{"compound": "Mg2AsI3Br4", "space_group": "P-3, No. 147", "method": "HSE06", "calculated least direct gap [eV]": 3.36, "calculated band gap with spin-orbit coupling [eV]": 3.09, "density [g/cm³]": 3.52, "energy above competing phases [meV/atom]": 1}
{"compound": "Bi2Sb2C3H6Te5Cl2", "space_group": "P1, No. 1", "method": "r2SCAN with spin-orbit coupling", "spin splitting at the valence edge in r2SCAN [meV]": 9, "spin splitting at the conduction edge in r2SCAN [meV]": 20, "linear coefficient of the conduction edge's spin splitting in r2SCAN [eV Å]": 0.66, "share of Rashba's pattern in the conduction edge's spins in r2SCAN [%]": 100, "share of the conduction edge's spins on one axis in r2SCAN [%]": 51}
{"compound": "tantalum triselenide", "space_group": "P21/m, No. 11", "system": "no spin", "method": "optB86b-vdW", "volume [Å³/atom]": 21}
{"compound": "Cs2MnO4", "space_group": "Pnma", "method": "r2SCAN+U", "energy of formation [eV/atom]": -1.7}
{"compound": "Cu6HfTaTe7I", "space_group": "R3m, No. 160", "method": "r2SCAN+rVV10", "energy of formation [eV/atom]": -0.4}
{"compound": "GaB4N5", "space_group": "P3, No. 143", "method": "r²SCAN", "density [g/cm³]": 4.41, "energy above competing phases [meV/atom]": 210, "cohesive energy [eV/atom]": 6.18}
{"compound": "CaNi2O3(O2)", "space_group": "Pmmn, No. 59", "method": "r2SCAN+U", "net moment [μB/atom]": 0.0}
{"compound": "nickel(III) oxide", "space_group": "Fddd, No. 70", "method": "r2SCAN+U", "density [g/cm³]": 5.56, "energy above competing phases [meV/atom]": 81, "measured": "Ni2O3 (phase not stated): density 4.83 g/cm³"}
{"compound": "ZnGaGeN3", "space_group": "Cm, No. 8", "method": "r²SCAN", "energy of formation [eV/atom]": -0.4}
{"compound": "Al6O3(PO4)4", "space_group": "C2, No. 5", "method": "r²SCAN", "static permittivity": 5}
{"compound": "Ba5Sn3", "space_group": "I4/mcm", "method": "r²SCAN", "net moment [μB/atom]": 0.0}
{"compound": "Ni3Ga2Ge", "space_group": "P6/mmm", "method": "r²SCAN", "calculated band gap [eV]": 0.0}
{"compound": "PbGeTe2", "space_group": "R3m, No. 160", "method": "r2SCAN+rVV10", "lowest optical vibration [cm⁻¹]": 38, "highest vibration at Γ, with the longitudinal shift [cm⁻¹]": 154}
{"compound": "silver tungsten oxide (Ag4WO5)", "space_group": "I-4, No. 82", "method": "r2SCAN+U", "volume [Å³/atom]": 17}
{"compound": "Ta2AuC", "space_group": "P63/mmc", "method": "GGA-PBEsol", "energy of formation [eV/atom]": -0.5}
{"compound": "calcium chromate(V)", "space_group": "C2/c, No. 15", "method": "HSE06", "calculated least direct gap [eV]": 2.44, "density [g/cm³]": 3.58}